DFT results

Calculations on InP (space group F-43m) doped with Pb to 1.2×10²¹ cm⁻³ (6.25% substitution of In) (periodic array of neutral dopants, at the undoped r2SCAN+rVV10 lattice, no spin-orbit coupling) with LAK on r2SCAN geometries (remark: not checked against measurements; its carriers are neither clearly free nor bound) yield a calculated mean energy of the majority-spin Pb s level in the gap (above the valence band edge) of 1.13 eV, a calculated bottom of the majority-spin Pb s level in the gap (above the valence band edge) of 0.91 eV, a calculated top of the majority-spin Pb s level in the gap (above the valence band edge) of 1.20 eV, a filling of the majority-spin Pb s level in the gap of 100 % and a share on Pb of the majority-spin Pb s level in the gap of 28 %.